exchange reaction RhCl(PF₃)₂(g) + BH₃(g) → RhH(PF₃)₂(g) + BH₂Cl(g) by ωB97X-D3(BJ) → distance between the newly bonded Rh and H atoms in the first product 1.63 angstrom, MBO of the newly formed Rh–H bond in product 1 0.71, Hirshfeld atomic charge of rhodium in product 1 0.07 e
exchange reaction RhF₆(g) + SiH₂Cl₂(g) → RhHF₅(g) + SiHCl₂F(g) by ωB97X-D3(BJ) (remark: a species has a lower, rearranged form) → distance between the newly bonded Rh and H atoms in the first product 1.55 angstrom, MBO of the newly formed Rh–H bond in product 1 0.82, Hirshfeld atomic charge of rhodium in product 1 0.92 e
gas-phase silylation TS for RhH(CO)₄ + Si₂H₆ → Rh(SiH₃)(CO)₄ + SiH₄, on the singlet surface by ωB97X-D3(BJ) → bond-breaking Rh···H distance 2.26 angstrom, Mayer bond order of the scissile rhodium–hydrogen bond 0.14, breaking Si–Si bond length 2.56 angstrom, Mayer bond order of the breaking Si-Si bond 0.49, length of the forming Rh–Si bond 3.15 angstrom, forming-bond Rh-Si Mayer BO 0.19
gaseous RhH3, name: rhodium trihydride by ωB97X-D3(BJ) → centre-to-ligand Rh–H distance 1.506 angstrom, ∠H–Rh–H 83 °